Computed values

## MgCd3Zn3Se7 (R3m)
PBEsol+D3(BJ) results
hole eff. mass (directional harmonic avg.): 0.250 m_e

## IrAlS (Pmn2$_1$)
SOGGA results
hole eff. mass (directional harmonic avg.): 0.435 m_e
arithmetic mean of the Voigt and Reuss shear moduli: 81.39 GPa
Hill-averaged Young's modulus: 208.9 GPa
Poisson's ratio (Voigt–Reuss–Hill average): 0.283
longitudinal acoustic velocity (polycrystalline average): 5.525 km/s

## BaMg$_3$C$_4$N$_8$ (R$\bar{3}$m)
TM results
hole eff. mass (directional harmonic avg.): 0.922 m_e

## GaAl3As3Sb (R3m)
PBEsol results
hole eff. mass (directional harmonic avg.): 0.159 m_e
arithmetic mean of the Voigt and Reuss shear moduli: 36.76 GPa
Hill-averaged Young's modulus: 92.95 GPa
elastic constant C$_{11}$: 120.9 GPa
elastic constant C$_{12}$: 41.08 GPa
elastic constant C$_{13}$: 34.70 GPa